{"formula": "ZrCrAu8", "sg": "#83", "case": "on the lattice of ZrTiAu8", "xc": "PBEsol+SOC", "mean density of states in a window of roughly ±0.2 eV centred on EF [states/eV per atom]": 0.412, "highest spin moment of any atom [Bohr magnetons]": 3.501, "maximum absolute local orbital moment [Bohr magnetons]": 0.039}
{"formula": "Ag2Cu", "sg": "#139", "xc": "DFT-PBEsol", "electrical resistivity at 300 K [micro-ohm cm]": 2.3}
{"formula": "MgSc2Se2Te2", "sg": "#1", "xc": "DFT-PBEsol", "Debye temperature (elastic) [K]": 136.3}
{"formula": "B2NP", "sg": "#115", "xc": "MS2", "average volume per atom [Å3/atom]": 8.6}